Calculated properties

Crystal  Space group  System  Method  Δz above the unrelaxed top layer of the terrace [Å]  Closest F-Rh contact [Å]
Rh  Fm-3m  adsorbed atomic F on the (111) surface, unreconstructed, with the B step (close-packed, with a triangular microfacet), on the vicinal (332) surface with terraces 12.3 Å wide, one F per 8.0 Å of step, with F in the terrace's middle, in an hcp hollow, bonded to 3 Rh of the terrace  PBEsol  1.61  2.25